PBEsol+SOC run on Ba2ZnGe (Fm-3m) (remark: without LO-TO splitting) finished: highest zone-center phonon = 113 cm⁻¹